DFT results

Calculations on magnesium-doped ZnO, rocksalt phase, doping level 4.17% of cation sites (stress-free, one quasi-random Zn46Mg2O48 cell) with LDA (remark: the same calculation in r2SCAN+rVV10 missed its lab check) yield an energy relative to the wurtzite phase of 196.2 meV per formula unit.
Calculations on layered hexagonal (held flat) GaN with In on 4.17% of the cation sites (stress-free, one quasi-random Ga46In2N48 cell) with LDA (remark: not checked against measurements) yield an energy relative to the wurtzite phase of 480.6 meV per formula unit.
With r2SCAN, we obtain for layered hexagonal (held flat) AlN with Mg on 16.7% of the cation sites and Ta on 8.33% of the cation sites (stress-free, one quasi-random Al36Mg8Ta4N48 cell) (remark: not checked against measurements) an energy relative to the wurtzite phase of 133.0 meV per formula unit.
Calculations on yttrium-doped Al0.75Sc0.25N, rocksalt phase, doping level 8.33% of cation sites (stress-free, one quasi-random Al32Sc12Y4N48 cell) with LDA (remark: the same calculation in r2SCAN+rVV10 missed its lab check) yield an energy relative to the wurtzite phase of 85.4 meV per formula unit.
With PBEsol, we obtain for the planar-constrained layered hexagonal phase of GaN with 2.08% of the cations replaced by Zn and 2.08% of the anions by O (stress-free, one quasi-random Ga47ZnN47O cell) (remark: not checked against measurements) an energy relative to the wurtzite phase of 455.4 meV per formula unit.
Calculations on planar-constrained hexagonal h-Al0.75Sc0.25N with 16.7% of the cations replaced by Ga (stress-free, one quasi-random Al28Sc12Ga8N48 cell) with r2SCAN (remark: not checked against measurements) yield an energy relative to the wurtzite phase of 176.9 meV per formula unit.
Calculations on indium-doped Al0.83Sc0.17N, rocksalt phase, doping level 4.17% of cation sites (stress-free, one quasi-random Al38Sc8In2N48 cell) with PBEsol (remark: the same calculation in r2SCAN+rVV10 missed its lab check) yield an energy relative to the wurtzite phase of 167.8 meV per formula unit.
Calculations on zinc blende AlN with Zn on 25% of the cation sites and Si on 25% of the cation sites (stress-free, one quasi-random Al24Zn12Si12N48 cell) with r²SCAN+rVV10 (remark: not checked against measurements) yield an energy relative to the wurtzite phase of 13.2 meV per formula unit.
With r²SCAN+rVV10, we obtain for zinc blende AlN with Zn on 8.33% of the cation sites and Zr on 8.33% of the cation sites (stress-free, one quasi-random Al40Zn4Zr4N48 cell) (remark: not checked against measurements) an energy relative to the wurtzite phase of 39.4 meV per formula unit.
Calculations on the planar-constrained layered hexagonal phase of AlN with 2.08% of the cations replaced by Mg and 2.08% of the anions by O (stress-free, one quasi-random Al47MgN47O cell) with r²SCAN+rVV10 (remark: not checked against measurements) yield an energy relative to the wurtzite phase of 206.0 meV per formula unit.
With r²SCAN+rVV10, we obtain for rock salt GaN with Be on 6.25% of the cation sites and compensating vacancies on 2.08% of the N sites (stress-free, one quasi-random Ga45Be3N47 cell) (remark: this method missed its lab check) an energy relative to the wurtzite phase of 822.7 meV per formula unit.
Calculations on planar-constrained hexagonal h-ZnO with 25% of the cations replaced by Mg (stress-free, one quasi-random Zn36Mg12O48 cell) with r2SCAN (remark: not checked against measurements) yield an energy relative to the wurtzite phase of 71.2 meV per formula unit.